First-principles data

At the PBEsol level, Ag4Pb (C2/m) shows an energy of formation of 0.07 eV per atom. At the PBEsol level, Ru3AgCu4 (Cm) shows an energy of formation of 0.30 eV per atom. According to PET-OMat-S (machine-learned potential), Ir3Au2 (R-3m) has an energy of formation of 0.27 eV per atom. At the MS-B86bl level, Lu8AsPS4 (Amm2) (remark: doubtful: it includes the strain energy of another functional's geometry) shows an energy of formation of -1.40 eV per atom. At the r2SCAN level, NbPd6Cu (Cmmm) (Cmmm ordered phase) shows an energy of formation of -0.28 eV per atom. At the r2SCAN+D3(BJ) level, ordered ReSe1.25Te0.75 (P3m1) shows an energy of formation of 0.00 eV per atom. According to PBEsol, Ba2InP2 (Cmc21) has an energy of formation of -0.83 eV per atom. According to PBEsol, Ni3Au2Ga2 (R-3m) has an energy of formation of -0.23 eV per atom. At the r2SCAN level, Bi2S3 (R-3m) shows an energy of formation of 0.30 eV per atom. Experimentally, Bi2S3 (orthorhombic, Pnma) has a formation enthalpy of -143.1 kJ/mol (298 K). According to PBEsol, Pd3Fe7 (C2/m) (ferromagnetic) has an energy of formation of 0.08 eV per atom. At the PBEsol level, IrTl2SbO8 (Cmmm) (remark: doubtful) shows an energy of formation of -0.93 eV per atom. According to r2SCAN, SrCaSnPbTe4 (P2/m) has an energy of formation of -1.14 eV per atom.